Computed values

Crystal; Symmetry; System; Theory; Remark; Result
Cl loss from AlCl3* to give AlCl2* and Cl* on the Al-terminated (001) facet of θ-CuAl2 already covered by 6.8 I adatoms per nm²; -; 1.46 nm² cell; harmonic transition-state theory on rev-vdW-DF2; "this method missed its lab check on clean surfaces' barriers; the saddle has no imaginary mode on a rigid slab; the surface itself rearranges; the layer rearranges into a higher form than its reference, and a lower one may exist; any barrier to entering the layer is left out; may be too fast, as any rise to the separated fragments isn't counted"; log10 of the reactive sticking probability at 300 °C, assuming no blocking by the layer -7.3
B1 magnesium oxide; -; Ni incorporated on the Mg sublattice (Ni_Mg), charge +1, spin 1/2, about D4h symmetry, nucleus: Ni with 6 O at 1.94 to 2.13 Å, part of the defect and with the most spin; r2SCAN on HSE06 geometries; not checked against measurements; nuclear quadrupole coupling constant e²qQ/h of ⁶¹Ni -37.6 MHz
amorphous In-Ga-O with In:Ga = 1:5; -; hydroxyl's O at an O vacancy holding two H (charge +2); LAK ΔSCF on r2SCAN geometries; "a learned potential made the glass; some sites include a lasting rearrangement of the glass"; dispersion (1 s.d.) of oxygen 1s core-level shifts among 9 sites 0.46 eV
(0001) surface of α-quartz SiO2, originally bare and siloxane-terminated, then dosed with 4.9 HF per nm²; -; recoil ejection of SiF2 from the surface, kick along the outward normal to the group SiF2 as a whole, which has 2 Si-O bonds to the surface and whose Si lies 1.34 Å below the highest atom, 1.44 nm² cell at 0 K; RPBE on r2SCAN geometries; not checked against measurements; ΔE for removal of neutral SiF2 to infinity (all atoms frozen) 9.20 eV
amorphous In-Ga-O with In:Ga = 2:1; -; 108 O atoms, defect-free, quenched sample 3; HSE06 on r2SCAN geometries; "such values missed their lab check; a learned potential made the glass"; "average absolute nuclear quadrupole coupling constant C_Q of ¹⁷O across all sites 3.71 MHz; site-averaged magnitude of the ¹⁷O NMR quadrupolar coupling C_Q (52 sites with 3 metal atoms in the first coordination shell) 4.97 MHz; site-averaged magnitude of the ¹⁷O NMR quadrupolar coupling C_Q (54 sites with 4 metal atoms in the first coordination shell) 2.55 MHz"
hydroxylated alpha-Al2O3 (0001) carrying 15.3 × 10¹⁴ bridging OH/cm²; -; "band of the C-C stretch of CH bonded to two C and Ru (mixed with the bend of CH bonded to two C and Ru; the lower in wavenumber of 2 such; 2 modes per cell) at the reacting site after the step O-H* + Ru(EtCp)2 → O-Ru(EtCp)* + EtCpH, 1.4 nm² cell"; PBEsol; the product may have lower forms; ⟨d⟩ of the stretching bonds 1.441 Å
Cu (copper); Fm-3m; brittle cleavage along a (100) sheet of Ru solutes occupying Cu lattice sites, 3.92 Ru per nm² or 1 per 4 primitive cells of the plane, neutral cell, cut between atomic planes 1.79 Å apart; r²SCAN; not checked against measurements; relaxed W_sep (total for the two surfaces) 3.79 J/m²
4H-SiC; P63mc; interstitial Co, 4H polytype, charge +1, 2 unpaired electrons, no free-carrier scattering, 1e20 defects/cm³, averaged over directions; HSE06 (partly with r2SCAN force constants) + T-matrix and Boltzmann transport; "the same calculation in r2SCAN missed its lab check on dopants that give free carriers; the defect's scattering is probably a little low; leaves out scattering by the defect's spin or reorientation"; "lattice thermal conductivity κL at 200 K 342 W/(m·K); lattice thermal conductivity κL at 400 K 152 W/(m·K); lattice thermal conductivity κL at 600 K 103 W/(m·K)"
HfZrO4; Pc; La on Zr's site next to interstitial H, polar orthorhombic phase, Hf and Zr in alternate (001) planes, charge +1, spin 1/2, about C1 symmetry, nucleus: Hf with 7 O at 2.01 to 2.28 Å, 4.01 Å from the atom with the most spin; HSE06; a lower, rearranged state exists; "N↑ − N↓ in the atom's Voronoi cell 0.007 electrons; integrated p spin density inside the atomic PAW sphere 0.002 electrons; atomic d spin population ρd (PAW sphere) 0.003 electrons"
H-terminated Ge(110) (one H per surface Ge atom); -; etch step (*Ge)(*GeH)2Ge• + CHF3(g) → (*Ge)(*GeH)2GeF + CHF2(g) (the dangling bond taking F from CHF3), 1.36 nm² cell; RPBE//r2SCAN+rVV10; "r2SCAN+rVV10 missed its lab check on barriers; semilocal DFT tends to lower or remove radicals' barriers"; "forward barrier from the adsorbed state 1.31 eV; transition-state energy relative to the separated reactants 1.39 eV; backward activation energy Ea,b (adsorbed products as reference) 0.69 eV; overall activation barrier including desorption (largest uphill energy difference from any state to a later one) 1.39 eV"
amorphous phase of In-Ga-Zn-O with 2:1:1 cation stoichiometry; -; "H atom (neighbours In at 1.87 Å (which has 5 O), In at 2.06 Å (4 O); nearest O at 2.58 and 2.61 Å) at an O vacancy holding one H (charge -1; as H on metal; the missing O was bonded to 3 In and 1 Zn; nearest metals In at 1.8 Å, In at 2.1 Å, Zn at 2.2 Å, In at 2.3 Å and Ga at 3.2 Å)"; HSE06 on r2SCAN geometries; "such values missed their lab check, which had only other elements; a learned potential made the glass; it may ionize in a larger cell; metals trap two of the electrons, and in HSE06 such forms are almost never as stable as charge +1"; "²H quadrupolar coupling constant (C_Q) 0.039 MHz; electric-field-gradient (EFG) asymmetry η 0.47"
oxidation of the Si-Si bond in the silicon cluster model Si(OH)3-SiH(SiH3)2 by H2O2 in aqueous solution; -; 3 further explicit waters, etchant at 1 mol/L, an alternative to the lowest path found, multistep oxidation; r2SCAN-D4/SMD//B3LYP-D4; this method missed its lab check; Gibbs energy of activation at 25 °C taken as the largest increase from the reactants or any preceding minimum 61.8 kJ mol⁻¹
monoclinic HfO2(001) on amorphous SiO2; -; "Si atom (bonded to 3 O at 1.62 to 1.64 Å and 1 Si at 2.32 Å; 1.4 Å from the defect's centre; 6.7 Å into the amorphous SiO2 from the other interface) at an O vacancy (charge 0; 6.2 Å into the amorphous SiO2 from the interface) in a stack"; r2SCAN ΔSCF on HSE06 geometries; "atoms' shifts narrowly missed their lab check; one small model of the interface; the frozen core made Si's shifts 12% too large in test molecules"; Si 2p core-level shift relative to the same atom in the defect-free structure -0.81 eV
clean NiAl(110); -; N atom (bonded to 2 C and Hf, and to Al of the surface) of intact adsorbed HfCp(NMe2)3, coverage 1.08 per nm²; r2SCAN ΔSCF on r2SCAN+rVV10 geometries; not checked against measurements; initial-state part of the N 1s shift (relative to N bonded to 2 C and Hf in gaseous HfCp(NMe2)3, a mean over 3 such atoms, after adding the adsorbate-free surface's work function) 2.48 eV
wet-chemical oxidation of the Ge–Ge bond in the germanium model GeH2(GeH3)-GeH3 with aqueous H2O2 as the oxidant; -; 2 further explicit waters, etchant at 1 mol/L, one-step oxidation; PBE0-D3(BJ)/SMD//B3LYP-D4; "this method missed its lab check; another saddle is lower in this method; ωB97M-V's barriers for Ge and SiGe are far above those from measured etch rates"; "Gibbs energy of activation at 25 °C taken as the largest increase from the reactants or any preceding minimum 160.0 kJ mol⁻¹; base-10 logarithm of the per-bond Eyring rate in s⁻¹ at 25 °C and an etchant concentration of 1 mol L⁻¹ -15.2"
the reaction Co(iPr-amd)2* → Co(iPr-amd)* + iPr-amd* on Co/Si-terminated CoSi(100) precovered with 14.1 Si per nm²; -; 1.56 nm² cell, iPr-amd: N,N'-diisopropylacetamidinate; harmonic transition-state theory on rev-vdW-DF2; "this method missed its lab check on clean surfaces' barriers; the barrier may be far too high, as the path may not begin at the reactant's lowest pose; the path may rise further; only an estimate, as no saddle converged; may be too fast, as any rise to the separated fragments isn't counted"; "log10 of the forward rate coefficient in s⁻¹ at 200 °C 6.4; log10 of the forward rate coefficient in s⁻¹ at 300 °C 7.6; log10 of the forward rate coefficient in s⁻¹ at 400 °C 8.3; reactive sticking coefficient at 300 °C (log10) 0.0"
surface-hydroxylated m-ZrO2(001) having 7.5 bridging hydroxyls (OH) per nm² and then taking up 0.9 HCl/nm²; -; 1.07 nm² cell; r2SCAN+rVV10; -; "mean net atomic charge (Bader) of added Cl with 1 Zr neighbours -0.74 e; average Cl–Zr bond length of added Cl bonded to 1 Zr 2.608 Å"
wurtzite aluminum nitride; P63mc; Zn-vacancy pair (Zn_Al–V_Al), charge -1, spin 3/2, about Cs symmetry, nucleus: Al with 4 N at 1.84 to 1.89 Å, 1.84 Å from the atom with the most spin, mean of 2 alike; r2SCAN on HSE06 geometries; the isotropic part lacks core polarization; "²⁷Al isotropic hyperfine coupling constant -9.53 MHz; ²⁷Al anisotropic hyperfine constant b (A∥ = a + 2b) 0.42 MHz"
bare WC(0001), ending in W; -; ordered monolayer of the carboxylic acid C5H10O2 (R-COOH → RCOO* + ½ H2, R = butyl), 5.47 molecules per nm², 2 per cell; optB88-vdW on rev-vdW-DF2 geometries; "not checked against measurements; noisy by about 0.05 eV"; bare-substrate work function 5.08 eV
sodium- and aluminum-codoped wurtzite ZnO, with 25% and 25% of cation sites occupied, respectively; -; stress-free, one quasi-random Zn24Na12Al12O48 cell, uniform polarization reversal through the layered hexagonal structure; HSE06 on r2SCAN+rVV10 geometries; -; calculated energy gap (at the transition state) 2.52 eV
abstraction reaction IrH(CO)4 + NH2 → Ir(CO)4 + NH3 in the gas phase; -; -; ωB97X-D3(BJ); -; "r(Ir–H) of the reacting bond in the first reactant 1.62 Å; Mayer bond order of the first reactant's reacting iridium–hydrogen bond 0.76; Hirshfeld charge of Ir in the first reactant -0.02 e"
aqueous [Zr(C6H5O)(OH)3(H2O)2]; -; "octahedral, singlet, ligand bound by 1 phenolic O; ligand, in any protonation state: phenolate"; B3LYP-D4/C-PCM with 12 explicit outer waters; -; "⟨r(Zr–O_phenolic)⟩ 2.027 Å; average Zr–O(hydroxide) bond length 2.041 Å; average zirconium–water bond length 2.343 Å; count of donated hydrogen bonds to outer-sphere water 7; number of solute–outer water hydrogen bonds with the solute as acceptor 6"
WF6 adsorbed on Si-terminated tetragonal WSi2(112) precovered with 14.5 Si per nm²; -; 1.24 nm² cell; RPBE//rev-vdW-DF2; "the same calculation in rev-vdW-DF2 missed its lab check on clean surfaces; an adsorbed state may be short-lived; the search may have missed a lower arrangement of the layer; it binds differently on the clean surface"; adsorption energy penalty vs. the clean surface (positive = weaker binding) 0.33 eV
monoclinic hafnium oxide; -; Sr-Li pair (Sr_Hf–Li_i), net spin 1 μB at charge 0 and 0 μB at charge -1, in a metastable form at charge -1; r²SCAN; "one charge is never the lowest (negative U); from an extrapolated curve; such values missed their lab check"; "E_rel (q = 0, from the q = -1 geometry) 1.01 eV; Huang–Rhys factor on the q = 0 potential energy surface, starting from the q = -1 structure 42"
amorphous In-Zn-O with In:Zn = 1:2; -; "Zn atom (bonded to 4 O; 3.45 Å from the defect) at an O vacancy holding one H (charge +1; as H on metal; the missing O was bonded to 3 In and 2 Zn; nearest metals Zn at 1.9 Å, In at 2.1 Å, In at 2.5 Å, In at 2.7 Å and Zn at 2.7 Å)"; HSE06 on r2SCAN geometries; "such values missed their lab check; a learned potential made the glass"; electric quadrupole interaction constant C_Q(⁶⁷Zn) 22.9 MHz
otherwise H-covered Si(001)-2×1; -; band of the bend of GeH bonded to three Si (2 modes per cell) at the reacting site before the step Br* + H* → HBr(g) (at neighbouring atoms of two dimers in one row (Ge-Br and Ge-H)), 2.4 nm² cell; PBEsol; not checked against measurements; IR intensity per cell with the field normal to the surface 0.1 km/mol
β-gallium oxide; -; Zn-H pair (Zn_Ga–H_i), charge +1, spin 1/2, on the Ga site with 4 O at a mean 1.84 Å, about C1 symmetry, nucleus: Ga with 4 O at 1.82 to 1.87 Å, 3.25 Å from the atom with the most spin; DD-PBE0 on HSE06 geometries; the isotropic part lacks core polarization; "gallium-69 contact hyperfine constant -22.4 MHz; anisotropic part (A∥ − a_iso)/2 of the ⁶⁹Ga hyperfine interaction 0.52 MHz"
H3PO4 attack on a GaCl2(H2O)-NHGa(OH)2(H2O) cluster representing GaN with Ga–N bond rupture in aqueous medium; -; 3 further explicit waters, etchant at 1 mol/L, a path on which the metal first binds the new group; ωB97M-V/SMD//B3LYP-D4; "this method missed its lab check; the metal has fewer neighbors than in many solids, so may react far more easily than its film; the metal may hold too few waters; ωB97M-V's barriers on metals are below measured ones; forms with a further bridge, which can be much lower, were left out"; "electronic part (gas phase) of the Gibbs activation barrier at 25 °C 7.3 kJ mol⁻¹; implicit-solvent correction to the activation free energy at 25 °C 56.9 kJ mol⁻¹; ΔZPE‡ at 25 °C -6.1 kJ mol⁻¹; thermal enthalpy part of the Gibbs energy barrier at 25 °C -0.6 kJ mol⁻¹; −TΔS‡ at 25 °C 1.2 kJ mol⁻¹"
a 5-atom Pd cluster on bare β-Si3N4(0001); -; unreacted with the surface; rev-vdW-DF2; "the same calculation in r2SCAN+rVV10 missed its lab check; the surface is metastable, as it has a lower form"; heaped or upright minus flat-lying energy difference 1.82 eV
HfO2 in the antipolar Pbca structure, dual-substituted on the cation sublattice with 3.12% Y and 3.12% V; -; stress-free, one quasi-random Hf30YVO64 cell; LDA; not checked against measurements; energy relative to the polar orthorhombic Pca2_1 phase -18.0 meV per formula unit
Si–Ge bond oxidation in SiH(OH)2-GeH3 (SiGe model cluster) by aqueous ClO⁻; -; 3 further explicit waters, etchant at 1 mol/L, multistep oxidation; B3LYP-D4/C-PCM; "this method missed its lab check; only the oxidant's O transfer was searched, and its Cl transfer may be much faster; ωB97M-V's barriers for Ge and SiGe are far above those from measured etch rates"; increase in Gibbs energy at 25 °C across the pair of points setting the barrier in ωB97M-V 32.4 kJ mol⁻¹
bare Mo(110); -; "N atom (in C2H6N; bonded to 2 C, and to 2 Mo of the surface) of reacted W(NtBu)2(NMe2)2 (split into C10H24N3W (on Mo) and C2H6N (on Mo)), coverage 0.65 per nm²"; r2SCAN ΔSCF on r2SCAN+rVV10 geometries; "its lab check passed, but had no case like this; other products may be lower"; binding energy of the N 1s photoemission line (zero at the Fermi level, calibrated using one measured line) 398.48 eV